Simulation summary

MnFeSbO6 in Pmn21
functional: r2SCAN+U
atomic volume: 10.5 Å³ per atom